Q: What does GFN1-xTB (tight binding) give for GeSi2C3 (space group P63mc)?
A: The atomic volume is 11.6 Å3/atom.